First-principles data

PET-MAD-S 1.6+D3(BJ) (machine-learned potential) predicts that FHLa2S2 (#187) (remark: without LO-TO splitting) has a maximum zone-center phonon frequency (no LO-TO splitting) of 967 cm^-1.

hybrid DFT (HSE06) predicts that In2BiSe (P4/mmm) (remark: without LO-TO splitting) has a maximum zone-center phonon frequency (no LO-TO splitting) of 141 cm^-1.

PET-MAD-S 1.6 (machine-learned potential) gives CsF6I (#166) (remark: without LO-TO splitting) a maximum zone-center phonon frequency (no LO-TO splitting) of 578 cm^-1.

PET-OMat-S (machine-learned potential) predicts that AgAuNi2Sn4 (#10) (remark: without LO-TO splitting) has a maximum zone-center phonon frequency (no LO-TO splitting) of 227 cm^-1.